layered hexagonal (held flat) AlN with Sc on 33.3% of the cation sites, with the dopants filling whole columns along c, stress-free, Al32Sc16N48 cell
functional: r2SCAN+rVV10
mean atomic charge of Al from Bader analysis: 2.51 e
mean atomic charge of Sc from Bader analysis: 1.89 e
mean atomic charge of N from Bader analysis: -2.30 e

N at the coincidence interface of Mo(110) with β-Si3N4(0001), one solute atom per 1.05 nm², matched at 15:2 surface cells, rotated by 19.5°, Si3N4 strained by 3.6% and 1.5%
functional: r²SCAN
remark: this method missed its lab check; an idealized interface, with no sites tried inside the Si3N4; the fracture surfaces are metastable
Rice-Wang strengthening energy per solute atom (positive = strengthening, negative = embrittling), solute remaining on the Mo surface: -0.61 eV
change in the Griffith work of interfacial separation due to the solute (solute on the Mo fracture surface): -0.09 J/m^2

reaction of HF with GaCl2(H2O)–AsH2 (model compound for GaAs) that cleaves the Ga–As linkage in aqueous solution, 3 additional explicit waters, etchant concentration 1 mol/L, via initial coordination of the entering group to the metal
functional: r2SCAN-D4/SMD//B3LYP-D4
remark: this method missed its lab check; in ωB97M-V/SMD it lies below a neighboring minimum, so is no barrier from that side; includes the metal's uptake of water; the metal may hold too few waters
ΔG‡ for Ga-As bond cleavage via TS3 measured from the separated reactants at 25 °C: 5.6 kJ/mol

pair of neutral V and Ir atoms in vacuum, zero of energy at infinitely separated atoms, lowest electronic state obtained
functional: scalar-relativistic PBE0
remark: not checked against measurements
interaction energy ΔE_int at 0.3 Å: 9848.0 eV
interaction energy ΔE_int at 0.35 Å: 6570.4 eV
interaction energy ΔE_int at 0.4 Å: 4479.3 eV
interaction energy ΔE_int at 0.45 Å: 3134.9 eV
interaction energy ΔE_int at 0.5 Å: 2254.8 eV
interaction energy ΔE_int at 0.6 Å: 1235.7 eV

an isolated pair of neutral Fe and W atoms, lowest electronic state found, classical scattering by the repulsive part of the potential, by centre-of-mass energy
functional: scalar-relativistic MP2
remark: not checked against measurements; less sure, as one determinant describes the pair poorly; far from CCSD(T), as second order isn't enough
diffusion cross-section Q⁽¹⁾ at E = 100 eV: 3.77 Å²
diffusion cross-section Q⁽¹⁾ at E = 300 eV: 2.57 Å²
diffusion cross-section Q⁽¹⁾ at E = 1000 eV: 1.53 Å²
diffusion cross-section Q⁽¹⁾ at E = 3000 eV: 0.853 Å²

amorphous oxide with a metal composition of In:Ga:Zn = 5:1:6, In atom (bonded to 4 O; 3.42 Å from the defect) at interstitial H (charge -1; as H on metal; nearest metals Zn at 1.9 Å, In at 2.0 Å, In at 2.2 Å, Zn at 3.2 Å and Ga at 3.3 Å)
functional: r²SCAN
remark: not checked against measurements; a learned potential made the glass; usually not the lowest form at this charge; without the cell's charged background, about 0.2 eV higher per unit of positive charge; with the core hole its sign may differ
In 1s BE shift (initial state only) vs. mean In BE of the defect-free film: -0.10 eV
In 1s BE shift (initial state only, same atom, defective minus pristine): -0.07 eV

amorphous oxide with a metal composition of In:Ga:Zn = 4:1:1, O atom (bonded to 3 In at 2.09 to 2.16 Å), undefected host, quenched structure no. 1
functional: r2SCAN with semicore states
remark: such values missed their lab check; a learned potential made the glass
nuclear quadrupole coupling constant C_Q of ¹⁷O: 2.69 MHz

BaRh3Pb6 in Cmcm, r2SCAN-relaxed structure, c < a < b
functional: HSE06
specific Sharvin conductance, (111) plane: 0.395 ×10¹⁵ S/m²

C in Fd-3m, coherent twin boundary on (111), under 2% tensile biaxial strain in the plane, repeated every 35 Å
functional: HSE06 on r2SCAN geometries
remark: not checked against measurements; a shift away from the gap comes only from the repetition
calculated band gap reduction: -0.019 eV
VBM shift relative to the perfect crystal: 0.020 eV
ΔE_c relative to the perfect crystal (positive = higher in energy): 0.039 eV

one hydrogen atom introduced into the amorphous Ru50Ta50 structure, averaged over cells
functional: r2SCAN on a learned potential's geometries
remark: a learned potential made the glass
mean hop length along the easiest endless path: 1.4 Å

amorphous oxide with a metal composition of In:Ga:Zn = 2:1:2, O atom (bonded to 3 In and 1 Zn; 3.19 Å from the defect) at an O vacancy (charge 0; the missing O was bonded to 2 In and 2 Zn; nearest metals In at 2.0 Å, In at 2.2 Å, Zn at 2.6 Å, Zn at 3.1 Å and In at 3.7 Å)
functional: r²SCAN
remark: such values missed their lab check; a learned potential made the glass; it may ionize in a larger cell
nuclear quadrupole coupling constant C_Q of ¹⁷O: -3.72 MHz
EFG asymmetry parameter η: 0.82

a-SiC:H (42 at.% H, Si40C44H60), reaction Si-CH3 + HF → Si-F + CH4 of one molecule with one Si-CH3 bond, for cleavage of one typical Si–C bond of length 1.88 Å, Si center bound to 4 C, departing C bound to 3 H and 1 Si, angles at C of 106°, 108° and 120° to the bond
functional: r2SCAN+rVV10
remark: the glass is a bond-switching model
zero-point contribution to the precursor-state energy (referenced to the gas-phase molecule and pristine glass): 0.06 eV
zero-point vibrational energy (ZPVE) correction to the saddle-point energy relative to the free molecule and the gas-free glass: -0.04 eV
ZPE correction to the reaction energy (relative to the free gas and the empty glass, by-product removed to the gas phase): 0.03 eV

fifth transition state in the aqueous cleavage of the Si-N bond of Si(NHSiH3)(NH2)2-NHSiH3 (a cluster model of silicon nitride) by water (helped by H3PO4), 3 further explicit waters, etchant at 1 mol/L, associative path; at this point: H transfer
functional: ωB97M-V/SMD//B3LYP-D4
WBI of the Si–N bond to the leaving group: 0.46
IAO-derived charge of the silicon center: 1.74 e
IAO partial charge of the leaving nitrogen atom: -0.94 e

first transition state in the aqueous cleavage of the Si-N bond of SiH2(NH2)-NHSiH3 (a cluster model of hydrogen-rich nitride or polysilazane) by F⁻, 3 further explicit waters, etchant at 1 mol/L, associative path; at this point: Si-F forms
functional: ωB97M-V/SMD//B3LYP-D4
WBI of the Si–N bond to the leaving group: 0.81
IAO-derived charge of the silicon center: 1.23 e
IAO partial charge of the leaving nitrogen atom: -1.19 e
Wiberg bond index (WBI) for the incipient Si–F bond: 0.03

low-density non-crystalline InGaZnO4 (mass density 4.75 g/cm³), Zn atom (bonded to 4 O at 1.88 to 2.34 Å), undefected host, quenched structure no. 8
functional: r2SCAN with semicore states
remark: such values missed their lab check; a learned potential made the glass; the sign means little, as η is near 1
⁶⁷Zn NMR quadrupolar coupling parameter C_Q: -38.2 MHz

beta-Si3N4, complex formed by a carbon atom occupying a nitrogen lattice site and a phosphorus atom occupying a silicon lattice site, charge -1, spin 1/2, on the N site with 3 Si at a mean 1.74 Å, about Cs symmetry, nucleus: Si with 4 N at 1.74 to 1.77 Å, 3.02 Å from the atom with the most spin
functional: PBEsol on HSE06 geometries
remark: this charge is never the stable one; the isotropic part lacks core polarization
isotropic part of the ²⁹Si hyperfine tensor: -34.6 MHz
anisotropic ²⁹Si hyperfine constant b (A∥ = a + 2b): -1.08 MHz

layered hexagonal (held flat) AlN with In on 16.7% of the cation sites, clamped to the wurtzite phase's (0001) plane at +2% biaxial strain, one quasi-random Al40In8N48 cell
functional: r²SCAN
remark: the same calculation in HSE06 missed its lab check
calculated VBM–CBM gap (counting any defect levels): 2.81 eV

SiO2 on the polar faces of 4H-SiC (model 3), C atom (bonded to 4 Si at 1.88 to 2.02 Å; 2.0 Å from the defect's centre; 1.2 Å into the 4H-SiC from the interface at the Si face (0001) of 4H-SiC) at a Si dangling bond (backed by three C) (charge -1; 0.4 Å into the 4H-SiC from the interface at the Si face (0001) of 4H-SiC) in a stack
functional: r2SCAN ΔSCF on HSE06 geometries
remark: atoms' shifts narrowly missed their lab check; one small model of the interface
defect-induced shift in the C 1s binding energy of the same atom: -0.97 eV

CH3C(CH3)O/Ni(111)
functional: rev-vdW-DF2
remark: this method missed its lab check
E_ads (negative if bound): -0.79 eV
energy of formation from CH4(g), H2O(g) and H2(g): 2.08 eV

TaC in Fm-3m, Cu dissolved, rich conditions defined by equilibrium with the elemental solids or by vacancy formation energies falling to zero, other intermetallic or compound phases disregarded
functional: r²SCAN
remark: this method missed its lab check
equilibrium activation energy for diffusion by the Ta vacancy mechanism, relative to its most stable site (Ta-rich limit): 7.12 eV
Ta-rich equilibrium activation enthalpy of diffusion via V_C, with its most stable site as the zero of energy: 2.74 eV
C-rich equilibrium activation enthalpy of diffusion via V_Ta, with its most stable site as the zero of energy: 6.18 eV
equilibrium activation energy for diffusion by the C vacancy mechanism, relative to its most stable site (C-rich limit): 4.33 eV

HCHO* → CH2* + O* on Ir(111) precovered with 13.6 F/nm², in-plane cell area 1.03 nm²
functional: rev-vdW-DF2
remark: this method missed its lab check on clean surfaces' barriers; the barrier may be too high, as the path starts above the reactants' lowest state; the clean surface's value is doubtful
difference in gas-referenced transition-state energy between the covered and clean surfaces (covered − clean): -0.10 eV

Ta/Ru interface with (110)_bcc ∥ (0001)_hcp, lower crystal first, 9:11 ratio of surface cells, max. strain 0.1%, 5° between close-packed directions of adjacent crystals
functional: PBEsol+SOC + Landauer transport
remark: the same calculation in r2SCAN missed its lab check; an idealized interface
areal resistance: 0.739 fΩ m²
mean electron reflectance for upward incidence from the lower Ta: 56.9 %
mean electron reflectance for downward incidence from the upper Ru: 54.6 %
Landauer–Büttiker conductance per unit area: 0.7541 ×10¹⁵ S/m²

a-GaZnO (Ga:Zn = 1:1), Zn atom (neighbours O at 1.98, 1.99 and 2.02 Å; H at 1.93 Å; nearest metal Ga at 2.92 Å; 1.77 Å from the defect) at an O vacancy holding one H (charge 0; as H on metal; the missing O was bonded to 2 Ga and 1 Zn; nearest metals Zn at 1.8 Å, Ga at 1.9 Å, Ga at 2.1 Å, Zn at 3.4 Å and Ga at 3.5 Å)
functional: r²SCAN
remark: a learned potential made the glass; this form is never the stable one in HSE06
s-orbital spin population in the atom's PAW sphere: 0.014 electrons
p-projected spin density integrated over the atomic PAW sphere: 0.013 electrons
d-orbital spin population in the atom's PAW sphere: 0.013 electrons

amorphous oxide with a metal composition of In:Ga:Zn = 1:2:1, H atom (no metal; nearest O at 2.42 and 2.93 Å; H at 0.748 Å) at an O vacancy holding two H (charge +1; as H2; the missing O was bonded to 1 In, 1 Ga and 1 Zn; nearest metals Ga at 2.0 Å, Zn at 2.0 Å, In at 2.9 Å, Ga at 3.1 Å and Ga at 3.2 Å)
functional: LAK on r2SCAN geometries
remark: a learned potential made the glass; this form is never the stable one in HSE06
s-orbital spin population in the atom's PAW sphere: 0.001 electrons

pair of neutral Ni and In atoms in vacuum, lowest-lying state found, central collision (b = 0), energy in the centre-of-mass frame
functional: scalar-relativistic PBE0
remark: not checked against measurements
closest-approach distance at 1 eV: 1.894 Å
closest-approach distance at 3 eV: 1.783 Å
closest-approach distance at 10 eV: 1.580 Å
closest-approach distance at 30 eV: 1.357 Å
closest-approach distance at 100 eV: 1.095 Å
closest-approach distance at 300 eV: 0.851 Å

Si2Cl6/MgO(100) adsorption system with a bare substrate, not dissociated, surface concentration 0.71E14 cm-2
functional: r2SCAN+rVV10
remark: a bond of the surface opens
sum of the net atomic Bader charges over the adsorbate: -0.15 e
ΔE_vac on adsorption: 1.11 eV

transition state for formation of Al(SiH3)Cl2 and SiH3Cl from AlCl3 and Si2H6 by homogeneous vapor-phase silylation, singlet PES
functional: ωB97X-D3(BJ)
Si···Cl separation in the nascent bond: 2.43 Å
Si–Cl Mayer bond order (forming bond): 0.58

Mo in Im-3m, free-standing [110] nanowire (d = 1.27 nm), 36 atoms per period
functional: PBEsol on rescaled r2SCAN geometries
remark: not checked against measurements
energy per atom relative to the bulk crystal at 0 K: 1.034 eV per atom
effective surface energy γ_eff at 0 K (excess energy per nominal area): 3.41 J/m^2

5-layer stack of WS2 in AbA BcB CaC AcA CbC stacking, site letters run upward through the stack, cations lowercase and anions uppercase
functional: r2SCAN+rVV10
remark: not checked against measurements
absolute Γ-point VBM position (referenced to the vacuum above): -5.391 eV
layer-projected weight of the valence band maximum (VBM) on layer 1 from the bottom: 2 %
layer-projected weight of the valence band maximum (VBM) on layer 2 from the bottom: 17 %
layer-projected weight of the valence band maximum (VBM) on layer 3 from the bottom: 36 %
layer-projected weight of the valence band maximum (VBM) on layer 4 from the bottom: 34 %
layer-projected weight of the valence band maximum (VBM) on layer 5 from the bottom: 10 %

MoO/MoSi2(110) (tetragonal phase, Mo/Si-terminated)
functional: rev-vdW-DF2
minimum bond length from adsorbed-species molybdenum to surface silicon: 2.34 Å
minimum Mo(ads)-Mo(surf) bond distance: 2.86 Å
minimum bond length from adsorbed-species oxygen to surface molybdenum: 2.06 Å
length of the Mo–O bond in the adsorbed state: 1.82 Å

CH3CNC* decomposition to CH3C* + CN* on an Ni-terminated δ-Ni2Si(100) slab with axes labelled so that b < a < c
functional: optB88-vdW//rev-vdW-DF2
remark: not checked against measurements
reaction energy with each species adsorbed separately: -0.41 eV

a-SiO2 slab with 4.1 surface OH per nm², reaction O-H* + SiH(NMe2)3 → O-SiH(NMe2)2* + HNMe2 (SiH(NMe2)3 = tris(dimethylamino)silane) at a full inhibitor layer of (dimethylamino)trimethylsilane (bound by SiMe3(NMe2) + H* → SiC3H9* + C2H7N; 2.8 per nm²), cell footprint 1.45 nm², gas pressure set to 10 Pa
functional: transition-state theory on rev-vdW-DF2//r2SCAN+rVV10
remark: not checked against measurements; a higher saddle may lie on the way; an unconfirmed saddle; one patch of a glass that a learned potential made; the slab has a lower form; with estimated vibrations
Arrhenius activation energy at 250 °C, relative to the adsorbed state: 2.30 eV
lg(k/s⁻¹) for the reaction starting from the adsorbed state, 250 °C: -11.2
log10 of the reaction probability at 250 °C: -25.3